Calculated properties

Compound; Symmetry; System; Method; Remark; ΔE_sub [eV]
ordered RuAs1.5P0.5; Pm; Re atom occupying a Ru lattice site (ReRu) (next to 5 As and 1 P), site fraction 1/8; DFT (PBEsol); -; 1.35
MgCu2SiS4; Pmn21; Ga substituting for Si, 1 in 4; PET-OMAD-S (machine-learned potential); -; 0.31
TiTaW intermetallic; P3m1; Mn atom occupying a Ta lattice site (MnTa), site fraction 1/9; hybrid DFT (HSE06); -; 1.85
ordered WS1.5Se0.5; P1; P atom occupying a S lattice site (PS) (site 2 of 3), site fraction 1/18; SevenNet-l3i5 (machine-learned potential); doubtful: it includes the strain energy of another functional's geometry; 0.92
Zr3Pt5 intermetallic; P4/mmm; Hf atom occupying a Zr lattice site (HfZr) (14-fold site), site fraction 1/12; DFT (PBEsol); -; -0.10
Cs2NbSeCl5; I4mm; S atom occupying a Se lattice site (SSe), site fraction 1/4; r²SCAN+D3(BJ)-ATM; -; -0.47
MgPd2Cu intermetallic; I4/mmm; Cd atom occupying a Pd lattice site (CdPd) (site 1 of 2), site fraction 1/16; DFT (PBEsol); -; 0.72
cobalt aluminum silicide Co2AlSi2; P-3m1; Ag atom occupying a Co lattice site (AgCo), site fraction 1/12; DFT (r2SCAN); -; 2.50